Simulation summary

1. C-type Y2O3, O vacancy adjacent to Si replacing Y (VO–SiY), in its lowest form at each charge: DD-r2SCAN (remark: its two charges lie on unlike sites or axes; not checked against measurements) (+/2+) thermodynamic transition level above the valence band edge 4.85 eV, pressure derivative of the (+2/+1) level position above the valence-band maximum 24 meV/GPa, pressure derivative of the (+2/+1) level depth below the conduction-band minimum 5 meV/GPa
2. C-type Sc2O3, O vacancy adjacent to F replacing O (VO–FO), in its lowest form at each charge: HSE06 (remark: its two charges lie on unlike sites or axes; not checked against measurements) (0/+) thermodynamic transition level above the valence band edge 5.08 eV, pressure derivative of the (+1/0) level position above the valence-band maximum 9 meV/GPa, pressure derivative of the (+1/0) level depth below the conduction-band minimum -1 meV/GPa
3. Co interstitial in a-GeSe2, mean over cells' lowest sites: DD-PBE0 on r2SCAN geometries (remark: not checked against measurements; a learned potential made the glass; the guest binds to a flaw of the glass in some cells) (0/2+) thermodynamic transition level above the valence band edge 0.49 eV
4. wurtzite CdSe (P63mc), H on Se's site: HSE06 + a hydrogenic model with r2SCAN's band mass (remark: spin-orbit coupling matters here, and is left out; this method missed its lab check) (0/+) thermodynamic transition level above the valence band edge 1.57 eV, (0/+) thermodynamic transition level below the conduction band edge 0.02 eV
5. Ta_Mo defect in a free-standing 2H-MoTe2 monolayer: dielectric-dependent range-separated hybrid r2SCAN (remark: depends on the cell's size; a charge is only barely stable; such values missed their lab check) (0/+) thermodynamic transition level above the valence band edge 0.07 eV, (0/+) thermodynamic transition level below the conduction band edge 1.83 eV, ε(+1/0) vs. vacuum -5.33 eV
6. Al1 N1, C interstitial (C_i), in its lowest form at each charge: DD-r2SCAN (remark: the spin is unsure; not checked against measurements) (0/+) thermodynamic transition level above the valence band edge 3.23 eV, pressure derivative of the (+1/0) level position above the valence-band maximum -1 meV/GPa, pressure derivative of the (+1/0) level depth below the conduction-band minimum 45 meV/GPa
7. Si, Y interstitial (Y_i), net spin 1 μB at charge +2 and 2 μB at charge +1: HSE06 (remark: the spin is unsure) (+/2+) thermodynamic transition level above the valence band edge 0.61 eV, (+/2+) thermodynamic transition level below the conduction band edge 0.53 eV
8. ferroelectric orthorhombic ZrO2, B replacing Zr (BZr): G₀W₀@r2SCAN + r2SCAN relaxation energies (remark: the host's gap may be too narrow; the carriers probably lie mostly on the host's atoms; not converged with the cell's size; not checked against measurements) (+/2+) thermodynamic transition level above the valence band edge 0.34 eV